Simulation summary

* Sc4MgAgAl2 (R-3m): r²SCAN interband ε2 (0.5 eV) 54, interband ε2 (0.75 eV) 29, interband ε2 (1 eV) 19, interband ε2 (1.25 eV) 29, interband ε2 (1.5 eV) 29, interband ε2 (2 eV) 19
* orthorhombic Sc$_3$MoC$_3$ (Cmcm, #63): r²SCAN interband ε2 (3 eV) 11, interband ε2 (5 eV) 8.2
* tetragonal SrY$_2$Ag (P4mm, #99): r²SCAN interband ε2 (3 eV) 6.7, interband ε2 (5 eV) 3.9
* orthorhombic Y$_5$Rh$_2$Pt$_2$ (Cmce, #64): r²SCAN interband ε2 (0.5 eV) 74, interband ε2 (0.75 eV) 48, interband ε2 (1 eV) 41, interband ε2 (1.25 eV) 32, interband ε2 (1.5 eV) 29, interband ε2 (2 eV) 17
* ZrRh5P (P4/mmm): r²SCAN interband ε2 (3 eV) 20, interband ε2 (5 eV) 14
* orthorhombic In$_3$Se$_2$ (Fdd2, #43): r²SCAN+rVV10 interband ε2 (3 eV) 19, interband ε2 (5 eV) 6.6
* monoclinic Y$_6$Bi$_3$SbTe$_2$ (C2/m, #12): r²SCAN+rVV10 interband ε2 (3 eV) 11, interband ε2 (5 eV) 9.6
* stannite Cu$_2$ZnSnSe$_4$: r²SCAN interband ε2 (3 eV) 3.3, interband ε2 (5 eV) 6.9
* Ac4RhPtBr2 (P2/m): r²SCAN+rVV10 interband ε2 (0.5 eV) 19, interband ε2 (0.75 eV) 20, interband ε2 (1 eV) 20, interband ε2 (1.25 eV) 14, interband ε2 (1.5 eV) 8.9, interband ε2 (2 eV) 8.5
* tetragonal La$_3$ZrPd$_{12}$ (P4/mmm, #123): r²SCAN interband ε2 (0.5 eV) 22, interband ε2 (0.75 eV) 5.9, interband ε2 (1 eV) 2.5, interband ε2 (1.25 eV) 2.7, interband ε2 (1.5 eV) 3.8, interband ε2 (2 eV) 24
* orthorhombic LaAu$_2$Si (Cmcm, #63): r²SCAN interband ε2 (0.5 eV) 38, interband ε2 (0.75 eV) 31, interband ε2 (1 eV) 27, interband ε2 (1.25 eV) 18, interband ε2 (1.5 eV) 21, interband ε2 (2 eV) 20
* tetragonal Sc$_2$TiSnC (P4/mmm, #123): r²SCAN interband ε2 (3 eV) 19, interband ε2 (5 eV) 8.0
* tetragonal ScNiRh$_2$ (P4/mmm, #123): r²SCAN interband ε2 (3 eV) 16, interband ε2 (5 eV) 7.7
* tetragonal Y$_2$PdZn$_7$ (P$\bar{4}$m2, #115): r²SCAN interband ε2 (0.5 eV) 110, interband ε2 (0.75 eV) 52, interband ε2 (1 eV) 34, interband ε2 (1.25 eV) 21, interband ε2 (1.5 eV) 14, interband ε2 (2 eV) 7.5
* Cu5Au7 (C2/m): r²SCAN interband ε2 (3 eV) 7.0, interband ε2 (5 eV) 4.8
* monoclinic Mg$_2$GaSi (P2$_1$/m, #11): r²SCAN interband ε2 (3 eV) 37, interband ε2 (5 eV) 6.1